Crystal & Space group & Functional & Spectral reflectance R(λ) at 450 nm [%] & Spectral reflectance R(λ) at 550 nm [%] & Spectral reflectance R(λ) at 633 nm [%] & Spectral reflectance R(λ) at 650 nm [%] \\
\hline
orthorhombic Ta$_{4}$NbMo$_{3}$ & Pmmm & r²SCAN & 51 & 50 & 54 & 56 \\
tetragonal CoNiRh$_{2}$ & P4/mmm & r²SCAN & 68 & 70 & 70 & 70 \\
tetragonal LaAg$_{3}$Al & I4mm & r²SCAN & 55 & 64 & 67 & 66 \\
hexagonal Sc$_{2}$Sn & P6$_{3}$/mmc & r²SCAN & 46 & 51 & 47 & 47 \\
tetragonal Y$_{5}$Ru$_{4}$Rh & P4/mmm & r²SCAN & 36 & 43 & 49 & 50 \\
tetragonal Ba$_{5}$Ag$_{4}$Zn & P4/mmm & r²SCAN & 53 & 35 & 26 & 29 \\
tetragonal Zr$_{2}$TiAgN & P4/mmm & r²SCAN & 53 & 49 & 52 & 51 \\
Y4TeSeS2 & P2/m & r²SCAN & 28 & 50 & 56 & 57 \\
orthorhombic Ca$_{2}$RhIrSi$_{2}$ & Ibam & r²SCAN & 37 & 50 & 50 & 50 \\
ScHfNi2Ga4 & Amm2 & r²SCAN & 46 & 49 & 54 & 55 \\
tetragonal SrRh$_{4}$Si$_{3}$ & P4/mmm & r²SCAN & 48 & 52 & 54 & 53 \\
trigonal AcPaNi$_{2}$Si$_{2}$ & P-3m1 & r²SCAN & 43 & 51 & 54 & 55 \\
gamma-Au$_{5}$Zn$_{8}$ & - & r²SCAN & 69 & 72 & 71 & 71 \\
orthorhombic YRhAl & Pnma & r²SCAN & 55 & 53 & 51 & 54 \\
La2MnAl3 & R-3m & r²SCAN & 60 & 60 & 62 & 62 \\
tetragonal BaIr$_{2}$GaAs & I4mm & r²SCAN & 42 & 42 & 44 & 46 \\
NbRu3 & I4/mmm & r²SCAN & 65 & 68 & 69 & 70 \\
Ag7Au3Sb & P3m1 & r²SCAN & 58 & 67 & 76 & 77 \\
orthorhombic ScZr$_{2}$NiIr$_{2}$Al$_{3}$ & Amm2 & r²SCAN & 52 & 57 & 52 & 53 \\
monoclinic Mg$_{6}$In$_{2}$Ga & C2/m & r²SCAN & 87 & 86 & 86 & 86 \\
LaY2Ge4 & Immm & r²SCAN & 48 & 40 & 46 & 47 \\
tetragonal FeCo$_{4}$Ni$_{4}$ & I4/mmm & r²SCAN & 63 & 63 & 65 & 66 \\
orthorhombic MgCuGa & Imma & r²SCAN & 70 & 73 & 75 & 75 \\
hexagonal ScGaAl & P6$_{3}$/mmc & r²SCAN & 52 & 49 & 55 & 56 \\
orthorhombic MoNiB & Pnma & r²SCAN & 55 & 58 & 57 & 57 \\
V5Cr4Fe & P4/mmm & r²SCAN & 58 & 54 & 51 & 51 \\
La2NiPtN & P4/mmm, #123 & r²SCAN & 41 & 46 & 49 & 50 \\
α′-Ag3In & Pm-3m & r²SCAN & 68 & 85 & 86 & 87 \\
tetragonal Nb$_{4}$AgAu$_{5}$ & P4/mmm & r²SCAN & 50 & 61 & 64 & 65 \\
rhombohedral CoAuSe$_{2}$ & R-3m & r²SCAN & 37 & 46 & 45 & 45 \\
Ni2AuGa2 & P4/mbm & r²SCAN & 48 & 54 & 49 & 48 \\
hexagonal Ti$_{4}$AlC$_{2}$Bi & P-6m2 & r²SCAN & 42 & 49 & 53 & 53 \\